DFT results

Mg₂Rh₃Al (Cmmm) was studied in r2SCAN meta-GGA, where its magnitude of CQ(Al) equals 2.65 MHz and its highest nuclear quadrupole resonance frequency of aluminum equals 0.794 MHz.
Within r2SCAN meta-GGA, VMnRuAl (P4mm) is found to have a magnitude of CQ(Mn) of 4.20 MHz, a highest nuclear quadrupole resonance frequency of manganese of 1.26 MHz, a principal component of the electric field gradient at the ruthenium site of -3.93 ×10²¹ V/m², a Ru quadrupolar asymmetry parameter ηQ of 0.00, a magnitude of CQ(Ru) of 43.7 MHz and a highest nuclear quadrupole resonance frequency of ruthenium of 13.1 MHz.